jadeite (NaAlSi2O6) in C2/c, T/K = 600; r²SCAN; cubic force at classical thermal amplitudes (% of harmonic): 18; % of heat-carrying phonon scattering from 4ph processes: 16; wave-like tunneling share of κL in percent: 22
lanthanum yttrium sulfide (LaYS3) in Pnma, T/K = 600; r2SCAN+rVV10; cubic force at classical thermal amplitudes (% of harmonic): 25; % of heat-carrying phonon scattering from 4ph processes: 28; wave-like tunneling share of κL in percent: 42
ordered Ba0.75Ca0.25S in Cmmm, T/K = 300; r2SCAN+rVV10; cubic force at classical thermal amplitudes (% of harmonic): 19; % of heat-carrying phonon scattering from 4ph processes: 8; wave-like tunneling share of κL in percent: 3
IrSbS in Pca21, at 300 K; r²SCAN; cubic force at classical thermal amplitudes (% of harmonic): 11; % of heat-carrying phonon scattering from 4ph processes: 3; wave-like tunneling share of κL in percent: 0.00